compound, space group, system, functional, remark, result
Ba₂AuSe (barium gold selenide), "Cmcm, #63", "(100) facet, 11.3 Å thin film", GGA-PBEsol, doubtful, DOS within ~0.2 eV of EF 0.617 states/eV per atom
Ti2Pt, I4/mmm, "(100) surface, 11.0 Å film", GGA-PBEsol, -, surface formation energy 2.47 J/m^2
Nb2V3Fe, P63/mmc, "(10-10) surface, 4.3 Å film", r²SCAN, -, surface formation energy 2.88 J/m^2
P2S3, Pmn21, "sheet, 1 layer", HSE06+D3, -, calculated energy gap 3.60 eV
Ti₃Ge (titanium germanide), "Pm3̄n, #223", "Sb substituting for Ge (Sb_Ge), substituted fraction x = 1/8", GGA-PBEsol, -, DOS within ~0.4 eV of EF 1.394 states/eV per atom
chalcopyrite cadmium germanium diarsenide, -, "Ag substituting for Ge (Ag_Ge), substituted fraction x = 1/8", r²SCAN, -, ΔE_sub 2.03 eV
Ti₅TaAl₂C₄ (titanium tantalum aluminum carbide), "P3̄m1, #164", "neutral Al on the Ti site (Al_Ti) (site 2 of 3), 48-atom cell, μi = μi(pure element)", HSE, doubtful: it includes the strain energy of another functional's geometry, E_form 2.21 eV
Mg2Cr2O7, C2/m, "(110) surface, 14.8 Å film", GGA-PBEsol, -, surface formation energy 0.64 J/m^2
dinickel silicide, "Fm3̄m, #225", "(111) facet, 15.2 Å thin film", r²SCAN, -, surface formation energy 1.53 J/m^2
intermetallic BaSr₂Mg₂In₂, "R3̄m, #166", -, r²SCAN, -, DOS within ~0.2 eV of EF 0.419 states/eV per atom
CaCo2B2N, I4/mmm, "(100) surface, 5.1 Å film", r²SCAN, -, net spin moment 0.35 μ_B/atom
intermetallic Sc₃Pd₂In₃, "P6̄2m, #189", "Pb substituting for In (Pb_In), substituted fraction x = 1/9", r²SCAN, -, ΔE_sub 0.25 eV
Hf₂ZrS₄Se₂, "P3m1, #156", -, GW (G0W0 from HSE06), -, calculated largest Eg near the Fermi energy 1.479 eV; calculated ε(lowest unoccupied) − ε(highest occupied) 1.479 eV
Ti₃Ga₂O (titanium gallium oxide), "P4₁32, #213", "Pb substituting for Ga (Pb_Ga), substituted fraction x = 1/8", GGA-PBEsol, -, ΔE_sub 2.16 eV
CsTl₂H₃F₆, "C2/m, #12", -, HSE, -, me* 0.93 m0
Pd2AgSn, P4/mmm, "neutral Pd-on-Sn antisite, 32-atom cell, from the pure elements", HSE, doubtful: it includes the strain energy of another functional's geometry, E_form 0.18 eV